DFT results

According to DFT (PBEsol), the band of the Si-H stretch of SiH bonded to three Si (one mode per cell) at the reacting site after the step GeH3* → GeH* + H2(g) (at two bonded surface atoms (Si-GeH3 and Si-H)) on Si(110) slab with H atoms on the remaining surface sites (cell area 1.3 nm²) (remark: not checked against measurements; the product may have lower forms; rough, from few k-points) has an infrared band strength per cell, summed over the two in-plane axes of 40 km/mol.

According to r2SCAN meta-GGA, interstitial H in non-crystalline In-Ga oxide of metal ratio In:Ga = 2:1 (model 3 (180 atoms/cell)) (remark: a learned potential made the glass; not checked against measurements; the RPA puts such levels lower in energy; the trap may ionise in a larger cell) has a CTL (+1/-1) depth from the CBM, most stable site at each charge of -0.94 eV.

According to r²SCAN+rVV10, layered hexagonal ZnO alloyed with Mg (33.3% of the cation sublattice), flat layers imposed (lattice-matched in plane to wurtzite (0001), biaxially strained by 0%, one SQS supercell (Zn$_{32}$Mg$_{16}$O$_{48}$)) has an average effective coordination number of Zn of 3.3, a mean bond length at Zn sites of 1.886 Å, an average effective coordination number of Mg of 3.9, a mean bond length at Mg sites of 1.917 Å, an average effective coordination number of O of 3.4 and a mean bond length at O sites of 1.896 Å.

According to r²SCAN+rVV10, the etch step CHF3(g) → CF2 (near the surface, with no covalent bond to it) + F (on 1 Hf) + H (on 1 O) (CHF3 breaking its C-F bond) on bare monoclinic HfO2(-111) (1.31 nm² cell) has a fluorine-carbon distance in the transition-state geometry, for the bond that breaks of 1.81 Å and a lower bound on the imaginary frequency of the transition state of 499 cm^-1.

According to optB88-vdW//rev-vdW-DF2, the reaction Zr(CH3NCH2)(N(CH3)2)3* → Zr(N(CH3)2)3* + CH3NCH2* on Si-terminated ZrSi2(021) (axes c < a < b) (remark: the same calculation in rev-vdW-DF2 missed its lab check) has an activation energy from the adsorbed reactant of 1.23 eV.

At the CCSD(T)//ωB97X-D3(BJ) level, the dissociative (e,2e) reaction of gas-phase SiH$_{2}$ClBr leading to neutral SiH$_{2}$Br and the Cl⁺ ion (remark: not checked against measurements) shows a thermodynamic threshold energy at 0 K of 17.55 eV.

According to scalar-relativistic MP2, the Y–In pair (neutral atoms, isolated) (lowest-energy electronic solution found, head-on encounter, energy as E$_{CM}$) (remark: not checked against measurements) has a r$_{min}$ at 10 eV of 1.810 Å, a r$_{min}$ at 30 eV of 1.517 Å, a r$_{min}$ at 100 eV of 1.198 Å, a r$_{min}$ at 300 eV of 0.934 Å, a r$_{min}$ at 1000 eV of 0.692 Å and a r$_{min}$ at 3000 eV of 0.4873 Å.

At the r²SCAN+rVV10 level, the removal of one surface atom as NiCl2(g) on clean NiAl(110) surface after uptake of 4.3 Cl atoms/nm² (0.92 nm² surface cell) (remark: not checked against measurements; an upper bound) shows a removal energy at the easiest site found, with any ligands taken from the surface of 4.13 eV.

At the RPBE//rev-vdW-DF2 level, an adlayer of CH3 on Al-terminated Al3Ta(110) (1.4 nm² cell) (remark: not checked against measurements; the surface itself rearranges; at best metastable in rev-vdW-DF2) shows an average adsorption energy per adsorbate at a coverage of 10.0 nm⁻² (negative if bound) of -1.10 eV.

According to r2SCAN meta-GGA, an O atom (bonded to 3 In; to 3 In and 1 Zn without the defect; 2.79 Å from the defect) at interstitial H (charge -1; as H on metal; nearest metals Zn at 1.6 Å, In at 1.8 Å, In at 3.0 Å, Ga at 3.2 Å and In at 3.2 Å) in amorphous In-Ga-Zn oxide (In:Ga:Zn = 4:1:1) (remark: such values missed their lab check; a learned potential made the glass; usually not the lowest form at this charge) has an electric quadrupole coupling constant C_Q of the O-17 nucleus of 4.57 MHz and an EFG tensor asymmetry of 0.41.

At the r²SCAN+rVV10 level, WCl6 adsorbed on a free monolayer of MoS2 (coverage 0.72 per nm², intact) shows a net Bader charge of the adsorbate of -0.07 e and an adsorption-induced change in vacuum level, ΔE$_{vac}$ of 0.15 eV.

According to LC-ωPBE + transition-state theory with a kT/h prefactor, a threefold-coordinated Ga atom with one dangling bond and three N neighbours, near the interface between Al$_{2}$O$_{3}$ and Al$_{0.25}$Ga$_{0.75}$N(0001) (0.9 Å into the Al0.25Ga0.75N from interface 1, the Ga face, (0001), of Al0.25Ga0.75N against Al2O3, total charge 0, reaction: Ga• + H2 → Ga-H + H) (remark: one path at one site in one model; not checked against measurements) has a log₁₀ of the forward reaction rate (s⁻¹) including zero-point energy at 125 °C of 7.5 and a log₁₀ of the forward reaction rate (s⁻¹) including zero-point energy at 400 °C of 10.0.

According to r²SCAN+rVV10 on rev-vdW-DF2 geometries, an ordered monolayer of the amine C4H11N (R-NH2 → RNH2*, R = butyl) on bare m-WO$_{3}$(001) surface (packing density 1.84 molecules/nm², 1 per supercell) (remark: not checked against measurements) has an average reaction energy per adsorbate (uncoated surface and gas as reference, negative = favourable) of -1.92 eV.

According to r²SCAN+rVV10, an adatom of F on free-standing monolayer 1T-PtS2 (remark: not checked against measurements) has an E$_{form}$ (neutral, from F$_{2}$ gas) of -0.94 eV.

At the PBEsol (partly with r²SCAN force constants) + T-matrix and Boltzmann transport level, C on the Mg site (C$_\text{Mg}$) in magnesium oxide MgO (defect charge +2, C in a relaxed off-site position, scattering by free carriers excluded) (remark: the same calculation in r2SCAN missed its lab check on dopants that give free carriers; the defect's scattering is probably a little low) shows a phonon thermal conductivity at 300 K and a defect density of 1 × 10¹⁷ cm⁻³ of 54.2 W m⁻¹ K⁻¹, a phonon heat conductivity for 1 × 10¹⁸ defects per cubic centimetre at 300 K of 53.9 W m⁻¹ K⁻¹, a phonon contribution to the thermal conductivity at 300 K with 1 × 10¹⁹ defects per cm³ of 50.8 W m⁻¹ K⁻¹, a lattice thermal conductivity κ$_{L}$ (300 K, 1e20 defects/cm³) of 35.4 W m⁻¹ K⁻¹ and a κ$_{L}$ at 300 K with 1 × 10²¹ defects/cm³ of 15.0 W m⁻¹ K⁻¹.

At the PBE0-D3(BJ)//ωB97X-D3(BJ) level, gaseous TiEt (name: ethyltitanium) (remark: not checked against measurements) shows a vertical ionization potential of 6.35 eV, an adiabatic IP (cation undergoes rearrangement) of 6.01 eV, an electron affinity (vertical) of 0.55 eV, an adiabatic electron affinity of 0.58 eV and a vertical detachment energy (VDE) of the anion of 0.59 eV.